We ran r2SCAN+U on Ra2Cu2VF12 [P-1, no. 2] and found that its saturation magnetization is 0.049 T.
When Pb2EuSbO6 [R-3, no. 148] is calculated with r2SCAN, the saturation magnetization is 0.47 T.
When GdOs2B2 [Fddd, no. 70] is calculated with r2SCAN, the saturation magnetization is 1.11 T and the DOS spin polarization at E_F is 15 %.
We ran r2SCAN+rVV10 on Sr2EuTe3 [P-3m1, no. 164] and found that its saturation magnetization is 0.37 T.